Calculated properties

| Crystal | Symmetry | System | Theory | Remark | Result |
|---|---|---|---|---|---|
| CH3CH2OH* + N(CH3)2* → HN(CH3)2* + CH3CH2O* on Mo(110) | - | - | harmonic transition-state theory on r2SCAN+rVV10//rev-vdW-DF2 | the same calculation in rev-vdW-DF2 missed its lab check on barriers | log10 of the forward rate constant in s⁻¹ (200 °C, per site at unit coverages) 7.6; log10 of the forward rate constant in s⁻¹ (300 °C, per site at unit coverages) 8.5; log10 of the forward rate constant in s⁻¹ (400 °C, per site at unit coverages) 9.1; log10 of the backward rate constant in s⁻¹ (300 °C, per site at unit coverages) 1.2 |
| hydrogenated amorphous silicon carbide (a-SiC:H, 42 at.% H, Si40C44H60 cell) | - | reaction Si-CH3 + NH3 → Si-NH2 + CH4 of one molecule with one Si-CH3 bond, at one 1.87 Å bond picked for a low transition state, with the attacked Si bonded to 1 H and 3 C, and the leaving C to 3 H and 1 Si at angles of 107°, 112° and 114° to the bond | rev-vdW-DF2 on r2SCAN+rVV10 geometries | barely checked against measurements; the glass is a bond-switching model; probably about 0.2 eV too low, to judge by coupled cluster on molecules | transition-state energy (relative to the free gas and the empty glass) 1.76 eV; activation barrier (from the molecule's lowest state beside the bond) 1.75 eV |
| amorphous Al2O3 bearing 7.2 fluorine atoms per square nanometer | - | Hf atom (in Cl3Hf; bonded to 3 Cl, and to 2 F and O of the surface) of reacted HfCl4 (split into Cl3Hf (on F and O) and Cl (on Al)), areal coverage of 0.90 per square nanometer | HSE06 ΔSCF on r2SCAN+rVV10 geometries | its lab check passed, but had no case like this; one small patch, and a learned potential made the glass; the surface is metastable, as it has a lower form; its calibration, in a metal, may not carry over; other products may be lower; less sure for a transition metal in a compound | core-level Hf 4f7/2 binding energy (from the vacuum level of the adsorbate-free surface, calibrated to one measured line) 24.03 eV |
| monoclinic ordered In0.125Al0.875N | Cm, No. 8 | Zr-for-In substitution, alloy with an ordered atomic arrangement | r2SCAN with HSE06 band edges + a polaron self-interaction correction | such peaks were too low in GaN; this method missed its lab check on levels | emission peak if radiative (hole capture at charge 0) 3.50 eV |
| Si(OSiH3)2(OH)–CH3 + H3O⁺(aq) (Si–C acid hydrolysis, low-k OSG cluster model) | - | 3 more waters included explicitly, 1 mol dm⁻³ etchant, proceeds dissociatively | ωB97M-V/C-PCM//B3LYP-D4 | this method missed its lab check; probably too high, as the hydronium must stay beside the bond | Gibbs energy barrier at 25 °C (largest rise from the reactants or any minimum reached first) 193.2 kJ/mol; log10 of the Eyring rate per bond in s⁻¹ (25 °C, 1 mol/L of etchant) -21.1 |
| elementary step CCHCHCCHC* + * → CHCCHCHC* + C* on Ru(10-11) | - | - | optB88-vdW//rev-vdW-DF2 | not checked against measurements | reaction energy (each species adsorbed separately) 0.00 eV |
| amorphous indium gallium zinc oxide with an atomic ratio of In:Ga:Zn = 10:1:1 | - | O atom (bonded to 3 In and 1 Zn; to 2 In and 1 Zn without the defect; 2.65 Å from the defect) at interstitial H (charge -1; as H on metal; nearest metals Zn at 1.8 Å, In at 2.0 Å, In at 2.1 Å, Zn at 3.2 Å and In at 3.3 Å) | HSE06 on r2SCAN geometries | such values missed their lab check; a learned potential made the glass; usually not the lowest form at this charge | quadrupole coupling C_Q of ¹⁷O 2.56 MHz |
| W-site Ru in amorphous W36Si14N50 | - | averaged over sites | RPBE on r2SCAN geometries | not checked against measurements; a learned potential made the glass; the glass settled further at some sites | substitution energy (against bulk Ru and bulk W) 0.04 eV |
| β-Ga2O3 | C2/m | La on Ga's site, on the 4i site with 6 O neighbours at a mean 2.00 Å | DFT-HSE06 | this charge state isn't settled | distance from the La atom to its nearest neighbour, O (charge +1) 2.23 Å; displacement of the La atom from the lattice site (charge +1) 0.38 Å; distance from the La atom to its nearest neighbour, O (charge 0) 2.23 Å; displacement of the La atom from the lattice site (charge 0) 0.29 Å |
| In-Ga-O in the amorphous phase (In:Ga at. ratio 3:1) | - | O atom (neighbours Ga at 1.84 Å (which has 3 O), Ga at 1.95 Å (4 O), In at 2.20 Å (6 O); 2.4 Å from the defect) at an O vacancy holding one H (charge +1; as H on metal; the missing O was bonded to 1 In and 2 Ga; nearest metals Ga at 1.8 Å, Ga at 2.2 Å, In at 2.3 Å, In at 3.2 Å and Ga at 3.2 Å) | HSE06 ΔSCF on r2SCAN geometries | not checked against measurements; a learned potential made the glass; without the cell's charged background, about 0.2 eV higher per unit of positive charge | core-level O 1s binding-energy shift (relative to its element's mean in the defect-free film) 0.59 eV |
| cubic boron nitride | F-43m, No. 216 | 1/2[1-10](111) slip, shuffle set, free-electron concentration of 10×10²⁰ cm⁻³ | DFT-r2SCAN | not checked against measurements | unstable stacking fault energy (relaxed only along the normal) 6804 mJ/m²; fraction of the slip at the energy's maximum (relaxed only along the normal) 0.5; greatest restoring stress (relaxed only along the normal) 84.99 GPa |
| amorphous indium gallium zinc oxide with an atomic ratio of In:Ga:Zn = 4:2:3 | - | In atom (bonded to 5 O at 2.05 to 2.19 Å), defect-free, melt-quenched sample 5 | DFT-r2SCAN | such values missed their lab check, which had only other elements; a learned potential made the glass | quadrupole coupling C_Q of ¹¹⁵In 186 MHz; field-gradient asymmetry η 0.81 |
| hexagonal Zr5AgIn3 | P6_3/mcm, No. 193 | after r2SCAN structural relaxation | DFT-HSE06 | - | ballistic conductance per area (across the (0001) plane) 0.590 ×10¹⁵ S/m²; ballistic conductance per area (across the (10-10) plane) 0.276 ×10¹⁵ S/m²; ballistic conductance per area (across the (11-20) plane) 0.276 ×10¹⁵ S/m²; ballistic conductance per area (across the (10-11) plane) 0.493 ×10¹⁵ S/m² |
| the gas-phase dissociation AlMe2Ph → AlMe2 + Ph | - | - | r2SCAN-D4//ωB97X-D3(BJ) | not checked against measurements | bond dissociation energy at 0 K 3.71 eV |
| surface reaction CHCHC(a) → CCHC(a) + H(a) on the Si termination of TiSi(210) (unit cell axes b < c < a) | - | - | harmonic transition-state theory on RPBE//rev-vdW-DF2 | - | log10 of the forward rate constant in s⁻¹ (200 °C) 2.7; log10 of the forward rate constant in s⁻¹ (300 °C) 4.6; log10 of the forward rate constant in s⁻¹ (400 °C) 5.9; log10 of the backward rate constant in s⁻¹ (300 °C, per site at unit coverages) 8.2 |
| elemental silicon | - | In–In defect pair (In_Si–In_Si), charge -1, spin 1/2, about D3d symmetry, nucleus: Si with 4 Si at 2.34 to 2.37 Å, 3.71 Å from the atom with the most spin, mean of 6 alike | r2SCAN on HSE06 geometries | - | net spin on the atom (in its Voronoi cell) 0.026 electrons |